With r2SCAN meta-GGA, we obtain for the (109) face of Dy-U-Ru compound Dy3U2Ru4 (I4/mmm) a surface energy σ of 1.54 J m-2.

Calculations on Zn15PbGe16As8P24(1-11) (P1) with r2SCAN meta-GGA yield a surface energy σ of 0.82 J m-2.

Calculations on the (001) face of magnesium iron gallium oxide (MgFeGaO4) (P4122) with r²SCAN+U yield a surface energy σ of 1.56 J m-2.

Calculations on the (10-11) face of titanium osmium boride (Ti11OsB24) (R-3m) with r2SCAN meta-GGA yield a surface energy σ of 2.84 J m-2.

With r2SCAN meta-GGA, we obtain for the (211) face of potassium mercury tin telluride (K2HgSnTe4) (I-42m) a surface energy σ of 0.26 J m-2.

Calculations on zeta-Fe2N-type W2C(111) with DFT (PBEsol) yield a surface energy σ of 3.07 J m-2.

Calculations on Ba8Ca8Mo7TeF56(011) (P1) with r²SCAN+U yield a surface energy σ of 0.44 J m-2.

With r2SCAN meta-GGA, we obtain for the (041) face of Ba-Ag-Ga compound BaAg4Ga2 (Cmmm) a surface energy σ of 0.74 J m-2.

With r²SCAN+rVV10, we obtain for MoGa15Ge4Sb8Te4(01-1) (P1) a surface energy σ of 0.75 J m-2.

Calculations on the (20-1) surface of Y4Ga2O9 (P21/c) with r2SCAN meta-GGA yield a surface energy σ of 1.20 J m-2.

Calculations on Mn10Si3Sb3(10-11) (P-62m) with r2SCAN meta-GGA yield a surface energy σ of 0.78 J m-2.

Calculations on Ti12Sn3SiO32(011) (C2) with r2SCAN meta-GGA yield a surface energy σ of 1.13 J m-2.

With r2SCAN meta-GGA, we obtain for the (100) face of Rh-Sn-Bi compound Rh3SnBi2 (Cmcm) a surface energy σ of 0.99 J m-2.

With r2SCAN meta-GGA, we obtain for ThCr2Si2-type SrCo2Si2(001) (spin-restricted) a surface energy σ of 1.16 J m-2.

With r2SCAN meta-GGA, we obtain for the (001) face of terbium copper germanide (Tb3Cu2Ge4) (C2/m) a surface energy σ of 1.19 J m-2.

With r2SCAN meta-GGA, we obtain for the (30-31) surface of Sc3Sn (P63/mmc) a surface energy σ of 1.19 J m-2.

With r2SCAN meta-GGA, we obtain for the (001) surface of Zr4In2N (I41/amd) a surface energy σ of 1.18 J m-2.

With r2SCAN meta-GGA, we obtain for the (01-11) face of barium indium ruthenium oxide (Ba2InRuO6) (P-3m1) a surface energy σ of 1.05 J m-2.

Calculations on Al2Sn(BO3)2F2(101) (I41/amd) with r2SCAN meta-GGA yield a surface energy σ of 0.81 J m-2.

With r²SCAN+rVV10, we obtain for SrCoOS(11-20) (P63mc) a surface energy σ of 0.97 J m-2.

Calculations on tr6-CaSi2(10-14) with r2SCAN meta-GGA yield a surface energy σ of 0.87 J m-2.

With r2SCAN meta-GGA, we obtain for the (100) face of Ta-W compound TaW4 (I4/m) a surface energy σ of 3.86 J m-2.

With r2SCAN meta-GGA, we obtain for the (001) face of Nd-Mg compound NdMg12 (I4/mmm) a surface energy σ of 0.81 J m-2.

With r2SCAN meta-GGA, we obtain for Ba4Ag4Ge2Te9(111) (Pbam) a surface energy σ of 0.42 J m-2.

Calculations on the (105) face of Ta-Cu compound Ta2Cu (I4/mmm) with r2SCAN meta-GGA yield a surface energy σ of 2.48 J m-2.

With r²SCAN+rVV10, we obtain for the (11-20) face of molybdenum fluoride (MoF3) (R-3c) a surface energy σ of 1.23 J m-2.

With r2SCAN meta-GGA, we obtain for the (111) face of Nb-Ni-Ga compound Nb4NiGa (P4/mcc) (spin-restricted) a surface energy σ of 2.45 J m-2.

With r2SCAN meta-GGA, we obtain for the (001) surface of Ni5GeSi (P4/mmm) (no spin) a surface energy σ of 2.18 J m-2.

Calculations on the (11-21) surface of BaAu5 (P6/mmm) with r2SCAN meta-GGA yield a surface energy σ of 0.70 J m-2.

With r2SCAN meta-GGA, we obtain for the (001) face of Cr-Ni-Cu compound CrNi6Cu (P4/mmm) a surface energy σ of 2.33 J m-2.

Calculations on the (010) face of hafnium germanide (Hf5Ge4) (Pnma) with r2SCAN meta-GGA yield a surface energy σ of 1.56 J m-2.

With r2SCAN meta-GGA, we obtain for the (01-12) face of manganese zirconium oxide (MnZrO3) (R3c) (remark: may be polar) a surface energy σ of 1.45 J m-2.